Simulation summary

[r2SCAN] monoclinic SnSr2Se3 (C2/c): K0 = 47 GPa
[HSE06] orthorhombic HfTl2O3 (Pnma): calculated smallest direct gap = 1.93 eV, bandgap calculated with spin–orbit coupling (SOC) = 1.80 eV
[HSE06+D3] tetragonal ZnCuLiGeS4 (I-4): volume = 18 A^3/atom
[PBEsol] tetragonal Ho2PrLaSb2Se2 (I4/mmm): K0 = 72 GPa
[r2SCAN] MgZr (P4/nmm): volume = 23 A^3/atom
[DD-RSH-CAM with spin-orbit coupling] orthorhombic Zn2N4 (Pna21): calculated excess of the smallest direct bandgap over the fundamental bandgap at the DD-RSH-CAM level = 0.14 eV
[r2SCAN+U] Ca2FeTaO6 (P21/c), (001) surface: E_surf = 1.3 J/m²
[r2SCAN] tetragonal Mn4MgN5 (I4/m): largest site-resolved magnetic moment = 3.17 μB, μ0M = 0.00 T, absolute spin polarisation at the Fermi level = 0.00 %, ferromagnetic stabilization energy relative to the lowest competing magnetic order = -92 meV per magnetic atom